DFT results

A niobium substitutional on titanium in hexagonal Ti₃SiC₂ (titanium silicocarbide) (P6₃/mmc, #194) (most stable of the symmetry-inequivalent sites) was studied in optB86b-vdW on r2SCAN geometries (remark: not checked against measurements), where its solution energy of Nb relative to bulk Nb and bulk Ti equals 0.38 eV.
a ferroelectric Pca2_1 ZrO₂(001) film sandwiched between Mo(110) electrodes under short-circuit conditions (8 cation planes thick, bcc Mo strained to fit the film, abrupt single-domain model, polarization counted from cubic fluorite, with 1/2 O removed and 1/2 F added for each outermost cation at its top interface, polarized away from the top interface, at the interface that the polarization points away from) was studied in r2SCAN+rVV10 (remark: not checked against measurements), where its maximum O–cation rumpling at the film's termination (positive for O outward) equals 1.39 Å.